Relaxed structures from a DFT study of these cases:
- an O vacancy with 2 N in place of 2 O beside it near the interface of Al2O3 on cation-terminated In0.5Ga0.5As(001)
- an O vacancy near the interface of Al2O3 on cation-terminated In0.5Ga0.5As(001)

They can include metastable forms and reference structures, such as a clean host or a free molecule. Learned potentials proposed many of the starting structures, and made any amorphous part.

A periodic cell (Al58As48Ga28H2In28O97, charge -2), relaxed in HSE06:
261
Lattice="11.849 0 0 0 11.7451 0 0.4268 0.5867 31.418" pbc="T T T"
In 6.513 5.633 0.03
In 0.498 0.109 0.074
Ga 9.09 3.13 0.074
O 7.866 10.582 0.116
Ga 2.668 3.304 0.239
In 11.422 6.609 0.27
In 6.147 0.057 0.457
Ga 2.929 9.172 0.848
Ga 8.967 9.27 0.834
As 4.399 4.73 1.529
As 7.656 1.811 1.657
As 10.266 4.704 1.652
As 1.69 1.673 1.836
As 1.551 7.476 1.822
As 7.536 7.463 1.756
As 10.557 10.769 1.874
As 4.446 10.626 2.013
In 0.058 3.226 3.134
In 5.946 3.269 3.097
Ga 9.038 0.367 3.227
Ga 3.116 6.09 3.193
Ga 8.904 6.075 3.25
In 6.018 8.966 3.304
In 0.095 9.119 3.326
Ga 3.027 0.349 3.404
As 1.699 4.644 4.638
As 7.651 10.549 4.633
As 4.484 1.8 4.727
As 10.329 1.84 4.718
As 7.538 4.637 4.703
As 4.353 7.593 4.739
As 10.321 7.571 4.681
As 1.697 10.553 4.798
In 0.116 6.132 6.143
Ga 8.979 9.08 6.146
In 6.055 0.251 6.159
In 11.908 0.319 6.184
Ga 3.055 3.225 6.173
Ga 8.943 3.233 6.205
In 5.996 6.144 6.194
Ga 3.045 9.086 6.247
As 1.682 1.767 7.638
As 4.406 4.676 7.65
As 10.349 4.691 7.633
As 7.596 7.647 7.626
As 10.332 10.548 7.618
As 7.607 1.736 7.657
As 1.666 7.608 7.659
As 4.44 10.562 7.653
Ga 3.046 0.287 9.115
Ga 8.98 0.258 9.121
In 6.01 3.217 9.133
In 11.927 3.215 9.141
Ga 3.051 6.144 9.122
Ga 8.987 6.181 9.094
In 11.913 9.092 9.126
In 6.013 9.095 9.155
As 7.62 4.721 10.548
As 4.412 1.748 10.579
As 10.353 1.706 10.587
As 1.661 4.719 10.579
As 4.433 7.579 10.585
As 10.337 7.619 10.595
As 1.658 10.57 10.568
As 7.617 10.56 10.602
Ga 3.036 3.242 12.023
Ga 8.994 3.241 12.008
Ga 3.018 9.053 12.001
In 11.917 0.24 12.134
In 6.047 0.325 12.077
In 6.074 6.172 12.116
In 11.946 6.181 12.114
Ga 8.958 9.065 12.095
As 4.441 10.486 13.382
As 1.666 1.813 13.487
As 7.59 1.891 13.5
As 4.426 4.681 13.488
As 10.361 4.652 13.511
As 7.673 7.593 13.626
As 1.672 7.671 13.569
As 10.291 10.507 13.578
Ga 3.086 11.989 14.757
Ga 8.91 0.369 14.933
Ga 3.118 6.182 14.968
In 5.989 9.105 14.995
In 5.971 3.291 15.09
In 11.958 3.274 15.078
Ga 9.044 6.012 15.131
In 11.786 8.957 15.152
As 1.61 10.7 16.203
As 4.51 1.483 16.313
As 10.331 1.735 16.447
As 7.489 10.738 16.376
As 1.823 4.699 16.461
As 4.566 7.511 16.499
As 7.541 4.71 16.645
As 10.309 7.42 16.731
Ga 2.9 9.02 17.386
Ga 9.644 10.007 17.466
Ga 3.034 2.852 17.624
In 12.06 0.387 17.955
Ga 8.813 2.941 17.979
In 6.857 6.971 18.058
O 1.524 7.962 18.145
In 6.113 0.404 18.235
In 0.42 6.169 18.166
O 1.567 2.064 18.537
O 7.861 1.538 18.914
O 4.332 3.307 18.926
H 9.636 3.751 19.03
O 2.816 9.984 19.079
O 8.701 10.117 19.229
O 3.464 6.026 19.489
O 4.393 0.677 19.596
Al 1.37 8.932 19.583
O 5.716 10.185 19.641
O 0.737 4.627 19.696
Al 4.676 4.841 19.702
Al 7.209 9.242 19.681
O 6.173 5.786 19.818
O 11.547 9.334 19.899
Al 1.163 2.946 20.003
O 11.68 11.755 19.982
Al 4.054 10.759 20.103
Al 10.221 10.624 20.15
Al 4.392 2.252 20.536
O 11.827 6.973 20.495
Al 8.05 1.486 20.729
O 11.505 2.505 20.823
O 6.304 2.207 20.895
O 2.611 2.927 21.049
Al 3.159 6.799 20.96
O 2.315 8.304 20.952
O 9.607 0.507 21.13
Al 0.507 5.506 21.184
O 7.255 8.19 21.176
O 4.784 4.031 21.335
Al 6.244 6.692 21.348
Al 11.061 8.338 21.367
O 8.601 3.107 21.493
O 9.671 9.567 21.486
Al 11.466 0.838 21.605
O 3.223 10.629 21.79
Al 10.333 3.283 21.922
Al 6.731 3.702 21.877
O 2.17 5.651 21.95
O 7.383 11.951 21.926
O 4.598 6.939 21.985
O 4.331 1.228 22.161
O 11.014 4.904 22.203
O 1.279 0.929 22.392
Al 3.119 4.084 22.377
O 6.974 5.435 22.373
O 9.921 7.386 22.482
Al 8.531 8.562 22.487
Al 2.202 9.248 22.454
Al 6.018 1.122 22.571
O 0.392 9.033 22.561
Al 9.022 11.49 22.788
Al 2.91 12.125 22.794
O 10.911 11.463 23.048
O 11.042 2.358 23.267
O 6.561 2.716 23.34
Al 10.343 6.01 23.455
O 1.657 3.75 23.593
O 2.926 8.103 23.63
O 4.192 4.765 23.667
Al 3.854 6.568 23.75
O 8.562 9.973 23.673
Al 1.065 2.075 23.769
O 7.626 7.692 23.838
Al 11.853 10.232 23.812
O 8.882 1.157 23.953
Al 7.364 5.979 24.027
O 1.832 10.332 24.075
O 9.017 5.177 24.247
O 6.199 0.483 24.37
O 2.836 1.284 24.352
O 11.789 6.352 24.439
Al 7.375 1.786 24.563
Al 1.23 5.101 24.705
O 5.277 6.805 24.756
Al 10.348 1.685 24.889
Al 8.199 8.947 25.089
Al 2.431 8.974 25.082
O 12.128 1.479 25.232
Al 5.065 4.721 25.223
O 6.839 4.815 25.246
O 2.669 5.929 25.248
O 11.06 9.562 25.237
O 6.374 9.56 25.407
O 9.498 7.582 25.56
Al 8.567 4.145 25.716
Al 11.429 7.768 25.686
O 10.259 3.356 25.808
Al 6.116 11.253 25.845
Al 3.733 1.494 25.861
Al 5.416 8.167 25.888
O 7.857 2.523 26.037
O 4.642 3.076 25.955
O 1.275 8.31 26.206
O 3.75 8.772 26.217
O 9.789 0.51 26.288
O 1.059 4.314 26.299
O 4.623 11.85 26.544
O 8.621 9.712 26.684
Al 10.318 10.512 26.679
Al 0.781 1.061 26.824
O 4.554 5.387 26.913
Al 2.644 5.119 26.997
O 2.433 1.502 27.111
Al 11.456 3.666 27.084
O 11.162 6.579 27.05
Al 9.4 6.665 27.052
O 6.584 7.493 27.092
O 12.134 11.19 27.056
O 6.988 12.059 27.216
O 8.736 5.064 27.255
Al 8.491 1.307 27.36
Al 2.628 8.104 27.583
Al 4.872 3.692 27.715
O 11.596 2.073 27.876
O 1.947 6.462 27.977
Al 7.658 8.856 28.021
Al 5.611 6.352 28.129
O 3.121 3.827 28.198
O 10.855 9.468 28.203
Al 5.446 12.149 28.341
Al 12.137 6.213 28.437
O 4.184 7.582 28.412
O 4.936 2.127 28.464
O 8.756 2.693 28.517
O 6.272 4.641 28.478
O 8.886 7.479 28.464
O 6.099 9.718 28.465
Al 0.402 10.419 28.599
Al 3.108 1.976 28.741
Al 8.008 4.244 28.714
O 11.777 4.502 28.68
O 1.995 9.541 28.679
O 9.265 12.091 28.843
O 3.746 11.922 29.135
Al 10.636 1.377 29.231
Al 10.017 8.489 29.444
Al 5.219 8.575 29.428
O 8.479 9.531 29.493
O 11.471 7.196 29.673
Al 3.06 10.492 29.748
O 11.8 11.759 29.723
O 6.186 7.115 29.763
Al 8.082 11.18 29.767
O 6.533 12.057 29.832
O 1.745 2.132 29.91
Al 0.657 3.533 30.007
O 8.318 4.759 30.438
O 10.904 2.675 30.549
O 4.201 9.393 30.578
H 4.145 3.25 30.688
O 1.5 4.638 31.065
O 10.449 8.793 31.176
O 2.175 10.795 31.236

A periodic cell (Al58As48Ga28H2In28O97, charge +1, net moment 1 μB), relaxed in HSE06:
261
Lattice="11.849 0 0 0 11.7451 0 0.4268 0.5867 31.418" pbc="T T T"
In 6.521 5.603 0.039
In 0.501 0.065 0.102
Ga 9.077 3.09 0.064
O 7.896 10.587 0.106
Ga 2.673 3.276 0.228
In 11.428 6.59 0.299
In 6.155 0.037 0.434
Ga 8.978 9.256 0.832
Ga 2.938 9.156 0.867
As 4.396 4.71 1.522
As 10.26 4.674 1.644
As 7.65 1.79 1.659
As 1.697 1.66 1.835
As 1.555 7.465 1.842
As 7.543 7.452 1.75
As 10.558 10.752 1.891
As 4.46 10.62 2.01
In 0.064 3.215 3.125
In 5.946 3.258 3.091
Ga 9.041 0.361 3.231
Ga 3.123 6.076 3.193
Ga 8.908 6.062 3.242
In 6.029 8.959 3.298
In 0.101 9.109 3.339
Ga 3.039 0.344 3.4
As 1.702 4.635 4.641
As 7.655 10.542 4.641
As 4.486 1.8 4.734
As 10.336 1.839 4.72
As 7.538 4.633 4.7
As 4.361 7.591 4.737
As 10.316 7.566 4.689
As 1.704 10.555 4.801
In 0.121 6.131 6.13
Ga 8.982 9.08 6.15
In 6.064 0.256 6.15
In 11.918 0.324 6.176
Ga 3.061 3.228 6.172
Ga 8.952 3.24 6.189
In 6.007 6.15 6.181
Ga 3.053 9.089 6.235
As 10.35 4.7 7.637
As 7.6 7.643 7.645
As 10.334 10.566 7.626
As 1.687 1.774 7.652
As 7.616 1.751 7.653
As 4.412 4.693 7.653
As 1.669 7.613 7.654
As 4.443 10.572 7.652
Ga 3.061 0.3 9.105
Ga 8.987 0.289 9.109
In 6.031 3.242 9.109
In 11.932 3.233 9.128
Ga 3.055 6.164 9.105
Ga 8.996 6.183 9.096
In 6.01 9.106 9.138
In 11.917 9.101 9.099
As 10.35 1.748 10.607
As 4.439 1.776 10.569
As 1.67 4.74 10.581
As 7.625 4.731 10.583
As 4.418 7.607 10.598
As 10.348 7.636 10.602
As 1.66 10.576 10.562
As 7.612 10.589 10.587
Ga 3.067 3.273 11.984
Ga 8.998 3.267 12.044
Ga 3.007 9.082 11.998
Ga 8.952 9.1 12.037
In 11.936 0.272 12.089
In 6.064 0.36 12.055
In 6.066 6.205 12.094
In 11.966 6.206 12.098
As 1.717 1.82 13.444
As 4.412 10.555 13.373
As 4.439 4.707 13.497
As 10.371 4.722 13.546
As 10.289 10.533 13.539
As 7.641 1.845 13.559
As 1.664 7.706 13.62
As 7.624 7.702 13.605
Ga 3.088 0.287 14.786
Ga 9.001 0.327 14.989
In 5.958 3.241 15.039
In 11.993 3.238 14.971
Ga 3.124 6.198 14.958
Ga 8.996 6.168 15.029
In 5.963 9.243 14.974
In 11.77 9.072 15.12
As 1.583 10.757 16.267
As 4.539 1.487 16.366
As 10.481 1.684 16.427
As 1.825 4.681 16.395
As 7.602 4.733 16.473
As 4.504 7.677 16.494
As 7.396 10.858 16.493
As 10.287 7.512 16.755
Ga 2.777 9.069 17.514
Ga 3.089 2.922 17.618
Ga 9.094 3.193 17.748
Ga 8.526 9.118 17.725
In 6.672 6.82 17.815
In 0.434 0.574 18.063
In 0.434 6.089 18.076
O 1.473 7.892 18.211
In 6.061 0.591 18.494
O 1.626 2.231 18.629
O 8.119 1.901 18.667
H 9.975 4.113 18.677
O 4.386 3.329 18.892
O 2.612 9.988 19.165
O 8.533 10.17 19.343
O 4.083 0.754 19.561
O 3.536 5.896 19.596
Al 4.867 4.824 19.693
O 6.216 6.036 19.74
Al 1.182 8.737 19.717
O 0.744 4.779 19.775
O 5.575 10.338 19.81
O 11.373 9.399 19.869
O 11.538 11.86 19.95
Al 1.227 3.113 20.084
Al 3.858 10.828 20.123
Al 10.133 10.703 20.153
Al 8.288 1.727 20.39
Al 4.398 2.256 20.533
O 11.916 7.193 20.55
O 6.546 1.384 20.584
Al 7.122 10.001 20.582
O 11.536 2.6 20.808
O 5.422 3.768 21.029
Al 3.194 6.785 20.988
O 2.37 8.299 20.994
O 9.448 0.556 21.107
O 2.745 3.118 21.118
Al 0.474 5.685 21.244
O 8.659 3.27 21.307
O 7.213 8.336 21.305
Al 6.273 6.809 21.355
Al 10.976 8.459 21.426
Al 11.452 0.922 21.631
O 9.577 9.703 21.574
O 3.152 10.678 21.827
Al 10.383 3.39 21.916
Al 6.959 3.795 21.909
O 2.121 5.726 22.036
O 4.624 6.922 22.003
O 7.276 11.109 21.975
O 4.442 1.206 22.095
O 10.991 5.02 22.223
Al 6.157 0.779 22.343
O 1.307 1.036 22.316
O 7.02 5.524 22.354
O 9.891 7.436 22.477
O 0.382 9.087 22.539
Al 2.204 9.263 22.497
Al 2.849 4.136 22.572
Al 8.495 8.557 22.631
Al 2.952 0.48 22.736
Al 9.073 11.28 22.769
O 6.76 2.454 23.002
O 10.962 11.444 22.958
O 10.982 2.318 23.199
O 4.198 4.709 23.533
Al 10.273 6.088 23.536
O 1.479 3.764 23.65
Al 3.837 6.555 23.737
O 2.94 8.105 23.657
O 8.88 0.989 23.845
Al 1.032 2.035 23.795
O 8.718 9.873 23.845
O 7.604 7.667 23.925
Al 11.862 10.243 23.854
Al 7.264 5.976 24.078
O 1.815 10.306 24.13
O 8.959 5.161 24.233
O 6.207 12.119 24.246
O 2.804 1.361 24.289
Al 7.381 1.66 24.423
O 11.758 6.391 24.468
O 5.289 6.717 24.736
Al 1.14 5.132 24.787
Al 10.275 1.613 24.873
O 6.768 4.67 25.147
Al 2.434 8.957 25.127
O 12.065 1.369 25.187
Al 4.988 4.688 25.202
O 2.688 5.833 25.192
Al 8.2 8.887 25.203
O 11.077 9.545 25.267
O 6.371 9.506 25.411
O 9.513 7.527 25.578
Al 8.535 4.077 25.683
Al 3.695 1.474 25.837
O 10.254 3.316 25.767
Al 11.427 7.776 25.764
Al 6.081 11.21 25.774
O 7.879 2.422 25.873
O 4.577 3.057 25.911
Al 5.422 8.11 25.897
O 1.287 8.263 26.238
O 3.761 8.689 26.236
O 9.749 12.195 26.249
O 1.024 4.292 26.332
O 4.579 11.808 26.434
Al 10.3 10.475 26.718
Al 0.736 1.011 26.808
O 8.62 9.65 26.763
O 4.524 5.353 26.901
Al 2.632 5.056 27.027
O 2.388 1.465 27.068
Al 11.408 3.625 27.102
O 11.159 6.528 27.078
Al 9.395 6.605 27.078
O 6.586 7.421 27.079
O 12.1 11.15 27.087
O 8.681 5.017 27.21
O 6.943 12.011 27.151
Al 8.449 1.248 27.319
Al 2.632 8.048 27.623
Al 4.851 3.648 27.701
O 11.548 2.017 27.851
O 1.938 6.404 27.98
Al 5.591 6.312 28.146
Al 7.649 8.787 28.084
O 3.107 3.764 28.191
O 10.863 9.39 28.205
Al 5.448 12.092 28.318
O 4.915 2.062 28.394
O 8.609 2.65 28.418
O 4.179 7.522 28.448
O 6.225 4.605 28.473
Al 12.131 6.154 28.473
O 8.882 7.414 28.493
O 6.091 9.654 28.47
Al 0.405 10.347 28.617
Al 3.086 1.909 28.714
Al 7.955 4.207 28.702
O 11.744 4.445 28.692
O 2.001 9.486 28.693
O 9.267 12.053 28.803
O 3.742 11.86 29.079
Al 10.674 1.272 29.242
Al 10.024 8.434 29.469
Al 5.216 8.529 29.458
O 8.487 9.484 29.527
O 11.472 7.148 29.699
O 11.804 11.677 29.745
O 6.213 7.085 29.755
Al 3.066 10.451 29.757
Al 8.1 11.144 29.766
O 6.542 12.012 29.801
O 1.718 2.065 29.878
Al 0.64 3.471 30.014
O 8.305 4.71 30.417
O 10.877 2.608 30.524
O 4.205 9.36 30.596
H 4.139 3.211 30.67
O 1.496 4.584 31.046
O 10.472 8.776 31.187
O 2.195 10.777 31.241

A periodic cell (Al58As48Ga28H2In28N2O95), relaxed in r2SCAN:
261
Lattice="11.849 0 0 0 11.7451 0 0.4268 0.5867 31.418" pbc="T T T"
In 6.566 5.597 0.035
In 0.457 0.096 0.083
Ga 9.113 3.111 0.108
O 7.92 10.606 0.098
Ga 2.674 3.28 0.228
In 11.458 6.604 0.302
In 6.169 0.062 0.43
Ga 9.002 9.28 0.837
Ga 2.933 9.187 0.885
As 4.4 4.726 1.495
As 7.665 1.808 1.66
As 10.276 4.703 1.659
As 7.563 7.47 1.733
As 1.697 1.663 1.826
As 1.575 7.478 1.841
As 10.564 10.774 1.899
As 4.463 10.65 2.002
In 0.077 3.225 3.121
In 5.942 3.272 3.076
Ga 9.044 0.374 3.228
Ga 3.138 6.083 3.176
Ga 8.911 6.083 3.24
In 6.033 8.97 3.273
In 0.108 9.121 3.333
Ga 3.041 0.363 3.394
As 1.72 4.648 4.618
As 7.665 10.549 4.612
As 4.489 1.813 4.721
As 10.336 1.851 4.704
As 7.545 4.64 4.68
As 4.364 7.601 4.711
As 10.32 7.579 4.675
As 1.719 10.565 4.787
In 6.075 0.256 6.124
In 0.132 6.139 6.108
Ga 8.987 9.096 6.125
In 11.922 0.334 6.157
Ga 3.067 3.245 6.151
Ga 8.956 3.247 6.17
In 6.005 6.152 6.157
Ga 3.063 9.095 6.214
As 7.631 1.747 7.621
As 1.694 1.794 7.612
As 4.408 4.702 7.631
As 10.358 4.703 7.599
As 1.686 7.616 7.624
As 7.604 7.653 7.594
As 4.457 10.573 7.619
As 10.338 10.572 7.596
Ga 3.074 0.318 9.046
Ga 8.998 6.193 9.033
Ga 9.005 0.298 9.088
In 6.02 3.221 9.07
In 11.944 3.248 9.109
Ga 3.058 6.171 9.092
In 6.014 9.09 9.111
In 11.925 9.099 9.066
As 4.42 1.773 10.534
As 7.627 4.734 10.485
As 10.353 7.613 10.538
As 1.692 10.592 10.477
As 7.635 10.567 10.533
As 10.37 1.756 10.576
As 1.685 4.748 10.567
As 4.415 7.612 10.583
In 6.047 0.31 11.98
In 12.008 0.283 12.035
Ga 3.064 3.27 11.985
Ga 8.989 3.303 11.964
In 6.053 6.139 12.038
Ga 3.006 9.127 11.958
Ga 8.995 9.091 11.978
In 11.958 6.208 12.079
As 7.621 1.844 13.388
As 10.351 10.538 13.428
As 4.401 10.564 13.372
As 1.743 1.818 13.454
As 4.442 4.683 13.501
As 10.365 4.702 13.502
As 7.653 7.636 13.489
As 1.619 7.795 13.547
Ga 3.168 0.349 14.848
Ga 9.092 0.438 14.776
Ga 3.05 6.256 14.824
In 5.987 9.13 14.845
In 5.981 3.11 15.002
In 11.852 3.095 14.977
Ga 9.013 6.18 14.977
In 11.766 9.153 15.15
As 7.567 10.756 16.098
As 1.694 4.741 16.183
As 7.755 4.555 16.332
As 1.619 10.867 16.321
As 10.565 1.389 16.444
As 4.431 7.676 16.386
As 4.594 1.456 16.512
As 10.259 7.564 16.739
Ga 3.177 3.22 17.381
In 5.961 5.915 17.523
Ga 2.763 9.109 17.501
Ga 9.184 2.922 17.678
Ga 8.864 9.479 17.673
In 0.435 6.122 17.98
O 4.659 4.194 18.088
O 1.502 7.914 18.223
In 6.632 11.85 18.31
O 1.763 2.516 18.551
H 9.965 3.884 18.643
In 1.48 0.362 18.708
O 8.125 1.756 18.726
O 2.513 10.096 19.204
N 8.56 10.425 19.229
O 0.627 4.896 19.741
Al 4.689 4.851 19.702
O 3.29 5.825 19.726
O 6.036 6.042 19.698
Al 1.135 8.714 19.739
N 5.599 10.588 19.708
O 3.415 0.827 19.824
O 11.38 9.466 19.858
Al 1.157 3.252 20.012
Al 10.204 10.825 20.128
O 11.777 11.897 20.114
Al 3.869 10.873 20.2
Al 8.41 1.747 20.461
Al 7.148 10.06 20.534
O 11.925 7.302 20.598
O 11.572 2.665 20.844
Al 4.049 2.122 20.854
O 5.129 3.604 20.868
O 6.741 1.727 20.979
O 2.373 8.344 20.991
Al 3.155 6.822 21.068
O 9.603 0.614 21.164
O 2.596 3.189 21.183
Al 0.444 5.769 21.243
O 8.725 3.302 21.343
Al 6.253 6.795 21.302
O 7.21 8.343 21.273
Al 10.962 8.563 21.45
O 9.604 9.788 21.595
Al 11.497 0.988 21.731
Al 6.822 3.526 21.765
O 3.187 10.617 21.915
Al 10.404 3.447 21.957
O 4.611 6.945 22.032
O 7.325 11.153 21.988
O 2.05 5.802 22.128
O 4.431 1.093 22.246
O 11.02 5.078 22.25
O 6.919 5.374 22.222
O 1.346 1.009 22.446
Al 6.206 0.8 22.456
O 9.903 7.491 22.485
Al 2.191 9.256 22.511
Al 2.773 4.217 22.628
Al 8.467 8.577 22.6
O 0.382 9.172 22.583
Al 9.065 11.301 22.806
Al 2.919 12.062 22.948
O 10.928 11.527 23.147
O 11.024 2.337 23.214
O 6.585 2.622 23.25
Al 10.294 6.144 23.545
O 4.161 4.737 23.556
O 1.467 3.789 23.736
O 2.891 8.123 23.703
O 8.812 1.082 23.845
Al 3.801 6.577 23.784
Al 1.093 2.056 23.881
Al 7.357 5.852 23.9
O 7.592 7.583 23.859
O 8.679 9.857 23.86
Al 11.873 10.298 23.926
O 9.015 5.107 24.161
O 1.856 10.399 24.179
O 6.241 12.112 24.309
O 2.834 1.373 24.395
Al 7.329 1.739 24.527
O 11.769 6.433 24.498
Al 10.305 1.574 24.818
O 5.205 6.725 24.805
Al 1.117 5.156 24.854
O 12.087 1.393 25.243
Al 5.036 4.735 25.209
O 6.821 4.75 25.164
Al 8.175 8.825 25.187
Al 2.446 9.013 25.174
O 2.665 5.853 25.264
O 11.074 9.541 25.3
O 6.364 9.468 25.408
O 9.5 7.485 25.555
Al 8.556 4.084 25.667
O 10.247 3.291 25.752
Al 11.44 7.793 25.784
Al 6.108 11.174 25.804
Al 3.742 1.491 25.913
O 4.635 3.077 25.931
Al 5.402 8.094 25.933
O 7.837 2.464 26.006
O 9.738 12.178 26.213
O 1.293 8.295 26.268
O 3.762 8.737 26.288
O 1.008 4.301 26.391
O 4.602 11.787 26.479
Al 10.275 10.472 26.739
O 8.607 9.606 26.761
Al 0.753 1.018 26.86
O 4.555 5.354 26.946
O 2.411 1.471 27.125
Al 11.374 3.615 27.113
Al 2.649 5.068 27.063
Al 9.402 6.594 27.079
O 11.166 6.556 27.095
O 6.592 7.42 27.108
O 12.099 11.153 27.107
O 8.753 4.976 27.224
O 6.965 11.988 27.172
Al 8.471 1.223 27.316
Al 4.894 3.647 27.713
Al 2.623 8.062 27.658
O 11.543 2.022 27.878
O 1.937 6.411 28.019
Al 7.64 8.759 28.092
O 3.141 3.771 28.223
Al 5.619 6.297 28.171
O 10.844 9.392 28.227
Al 5.45 12.063 28.326
O 4.941 2.049 28.394
O 8.811 2.6 28.506
O 6.303 4.574 28.477
Al 12.126 6.148 28.489
O 8.884 7.388 28.501
O 4.181 7.522 28.469
O 6.083 9.665 28.48
Al 8.042 4.164 28.713
O 11.707 4.448 28.715
O 1.973 9.498 28.73
Al 12.217 10.376 28.656
Al 3.11 1.923 28.76
O 9.259 11.97 28.754
O 3.749 11.87 29.125
Al 10.552 1.351 29.232
Al 10.018 8.418 29.484
Al 5.21 8.535 29.477
O 8.459 9.438 29.559
O 11.453 7.138 29.712
O 6.223 7.089 29.766
Al 3.049 10.461 29.781
Al 8.092 11.11 29.761
O 11.735 11.727 29.752
O 6.552 12.011 29.802
O 1.727 2.084 29.902
Al 0.633 3.482 30.024
O 8.356 4.703 30.42
O 10.89 2.619 30.575
O 4.199 9.372 30.614
H 4.136 3.199 30.676
O 1.503 4.61 31.04
O 10.503 8.808 31.188
O 2.166 10.791 31.261
